DFT results

- a-InGaZnO4 at a low density of 4.75 g/cm³, O atom (bonded to 2 In and 1 Ga; 3.11 Å from the defect) at interstitial H (charge +1; as a hydroxyl; nearest metals Ga at 2.5 Å, Ga at 2.5 Å, Zn at 2.6 Å, In at 2.9 Å and In at 3.2 Å): HSE06 on r2SCAN geometries (remark: such values missed their lab check; a learned potential made the glass; the structure isn't a minimum in HSE06) quadrupole coupling C_Q of ¹⁷O 5.25 MHz